| Crystal | System | Theory | θ_max(C–Ru–C) [degrees] |
|---|---|---|---|
| gaseous RuBr(CO)4⁺ | singlet, cation of: bromotetracarbonylruthenium | ωB97X-D3(BJ) | 171 |